First-principles data

1. diamond cubic Si (space group Fd-3m), Ga on Si's site next to S on Si's site, charge +1: r2SCAN (remark: such values missed their lab check; one k-point can split like atoms by about 0.3 eV; the frozen core may make Si's shifts 10 to 20% too large) initial-state Si 2p binding-energy shift from the perfect crystal (mean over 3 atoms 3.0 Å from the defect's centre, the lower in value of 2 sorts there) -0.06 eV, initial-state Si 2p binding-energy shift from the perfect crystal (mean over 3 atoms 3.0 Å from the defect's centre, the higher in value of 2 sorts there) 1.30 eV, initial-state Si 2p binding-energy shift from the perfect crystal (mean over 5 atoms 4.0 Å from the defect's centre) 0.41 eV, initial-state Si 2p binding-energy shift from the perfect crystal (mean over 3 atoms 4.8 Å from the defect's centre) 0.15 eV, initial-state Si 2p binding-energy shift from the perfect crystal (mean over 3 atoms 4.9 Å from the defect's centre) 0.38 eV
2. 4H-SiC (space group P63mc), vacancy of C next to interstitial H, 4H polytype, charge +1, on the C site with 4 Si at 1.89 Å: r2SCAN (remark: such values missed their lab check; the frozen core may make Si's shifts 10 to 20% too large) initial-state Si 2p binding-energy shift from the perfect crystal (one atom 1.8 Å from the defect's centre, the lower in value of 2 sorts there) 0.76 eV, initial-state Si 2p binding-energy shift from the perfect crystal (one atom 1.8 Å from the defect's centre, the higher in value of 2 sorts there) 1.17 eV, initial-state Si 2p binding-energy shift from the perfect crystal (mean over 2 atoms 2.2 Å from the defect's centre) 0.52 eV, initial-state Si 2p binding-energy shift from the perfect crystal (mean over 2 atoms 3.2 Å from the defect's centre) 0.41 eV
3. alpha-quartz silicon dioxide (space group P3₂21), Mg_Si–V_O, net charge 0 e: r2SCAN (remark: such values missed their lab check; an unsure alignment) initial-state Si 2p binding-energy shift from the perfect crystal (one atom 2.3 Å from the defect's centre) 1.30 eV, initial-state O 1s binding-energy shift from the perfect crystal (one atom 2.3 Å from the defect's centre, the lower in value of 2 sorts there) 0.68 eV, initial-state O 1s binding-energy shift from the perfect crystal (one atom 2.3 Å from the defect's centre, the higher in value of 2 sorts there) 0.83 eV, initial-state O 1s binding-energy shift from the perfect crystal (one atom 2.5 Å from the defect's centre) 0.85 eV, initial-state O 1s binding-energy shift from the perfect crystal (one atom 2.7 Å from the defect's centre) -2.27 eV, initial-state O 1s binding-energy shift from the perfect crystal (one atom 3.3 Å from the defect's centre) -2.37 eV